compound  symmetry  system  method  result
ε-Cu3Sn  Pmmn  (100) surface  r²SCAN  E_vac − EF 4.66 eV
In8SnSi7O28  Cm, #8  (111) surface  r²SCAN  surface formation energy 1.06 J m⁻²